CoVAl (space group I4mm, No. 107) was studied in revTPSS, where its formation energy equals -0.3 eV/atom. When unstrained VO2 (C4 (rutile type), P42/mnm) is measured, the density is 4.65 g/cm³. When unstrained VO2 (VO2 (R), rutile, P42/mnm) is measured, a = 4.53, c = 2.869 Å (polycrystal). rutile VO2 (space group P42/mnm, No. 136) ([110] axis strained uniaxially by +1.2%) was studied in DFT-r2SCAN, where its lattice constant a equals 4.573 Å, its lattice constant c equals 2.826 Å, its density equals 4.662 g/cm³, its mean distance to the nearest neighbour equals 1.914 Å, its shortest distance from O to its first shell of neighbours equals 1.910 Å and its longest distance from O to its first shell of neighbours equals 1.955 Å. Within DFT-PBEsol, SrMg2Rh4Si4 (space group I-42m, No. 121) (P = 5 GPa) is found to have a density of states within about 0.4 eV of the Fermi level of 0.344 states/eV per atom. PbSn2Te3 (space group P-3m1, No. 164) was studied in vdW-DF2 (remark: without LO-TO splitting), where its highest zone-center phonon frequency equals 115 cm-1.